DFT results

compound & system & theory & Al restoring force (t = 4.78 fs) [eV/Å] & Al restoring force (t = 9.96 fs) [eV/Å] & Al restoring force (t = 14.83 fs) [eV/Å] & Al restoring force (t = 21.13 fs) [eV/Å] & Al restoring force (t = 26.78 fs) [eV/Å] & Al restoring force (t = 34.02 fs) [eV/Å] \\
\hline
F-covered AlN(0001), θ = 0.75 per top Al atom & recoil ejection of Al from the surface, single MD trajectory, 18.23 eV outward normal recoil of Al (3 Al-N, 2 Al-F surface bonds, depth 1.69 Å below the top atom), cell area 1.00 nm², 0 K & r2SCAN molecular dynamics & 5.54 & 7.14 & 2.89 & 3.13 & 2.10 & 1.96 \\